{"compound": "Li3LaPt2", "space_group": "P6/mmm, No. 191", "system": "(11-21) facet", "method": "DFT-r2SCAN", "WF [eV]": 2.9}
{"compound": "rock-salt cadmium(II) sulfide", "method": "DFT-HSE06", "calculated minimum direct band gap [eV]": 2.77, "calculated band gap with SOC [eV]": 1.23, "mass per unit volume [g/cc]": 5.92, "energy above the convex hull of competing phases [meV per atom]": 136, "expt.": "CdS (P63mc): band gap 2.42 eV (bulk), density 4.82 g/cm³ (300 K); CdS (phase not stated): band gap 2.42 eV (direct, bulk)"}
{"compound": "Mg4Mo3O12", "space_group": "Pnma, No. 62", "method": "r²SCAN+U", "G-modulus [GPa]": 53, "Young's modulus of elasticity [GPa]": 134}
{"compound": "InAlN2", "space_group": "P3m1, No. 156", "method": "r²SCAN+rVV10", "magnetic moment [μ_B/atom]": 0.0}
{"compound": "Ta2Nb3C4", "space_group": "C2/m, No. 12", "system": "(101) facet", "method": "DFT-r2SCAN", "surface energy per unit area [J m-2]": 2.1}
{"compound": "HfGe7Si16S48", "space_group": "C2, No. 5", "system": "(10-1) facet", "method": "DFT-r2SCAN", "surface energy per unit area [J m-2]": 0.8}
{"compound": "La12Ni6Ge", "space_group": "Im-3", "method": "DFT-r2SCAN", "V/N [Å^3/atom]": 28}
{"compound": "sulvanite Cu3NbTe4", "system": "start: HSE06", "method": "G0W0@HSE06", "minimum direct G0W0 band gap (HSE06 starting point) [eV]": 2.08, "G0W0 offset of the lowest direct gap above the band gap (HSE06 starting point) [eV]": 0.47}
{"compound": "Ca4N2S", "space_group": "Pnma, No. 62", "method": "r²SCAN+rVV10", "V/N [Å^3/atom]": 18}
{"compound": "La4Mg3Sn", "space_group": "R-3m", "system": "(11-20) surface", "method": "r²SCAN+rVV10", "surface energy per unit area [J m-2]": 0.9}
{"compound": "Ag2HgGeTeSe3", "space_group": "Cm, No. 8", "system": "(11-1) facet", "method": "r²SCAN+rVV10", "remark": "perhaps lowered by a distortion", "surface energy per unit area [J m-2]": 0.4}
{"compound": "Pt3TlAs", "space_group": "P4/nmm, No. 129", "system": "(101) facet", "method": "r²SCAN+rVV10", "surface energy per unit area [J m-2]": 0.9}
{"compound": "ThHf2Co9", "space_group": "R-3m, No. 166", "method": "DFT-r2SCAN", "particle elongation (Gibbs–Wulff construction)": 1.03, "ECS flatness": 1, "area fraction of the dominant facet family in the Wulff shape [%]": 29, "average surface energy of the equilibrium crystal shape [J m-2]": 2.16, "formation energy of a 5-nanometer particle [eV atom⁻¹]": 0.066, "degree of sphericity of the equilibrium crystal habit": 0.97}
{"compound": "Sr2MgBi2", "space_group": "Cmc21, No. 36", "method": "HSE06 with spin-orbit coupling", "calculated E_gap [eV]": 0.5}
{"compound": "ScPtSn", "space_group": "P-62c", "method": "DFT-r2SCAN", "mass per unit volume [g/cc]": 10.21, "energy above the convex hull of competing phases [meV per atom]": 28, "cohesive energy per atom [eV atom⁻¹]": 5.40, "density of states at the Fermi level [per eV per atom]": 0.43}
{"compound": "scandium digermanide (ScGe2)", "space_group": "Cmcm, No. 63", "method": "DFT-PBEsol", "incompressibility [GPa]": 90}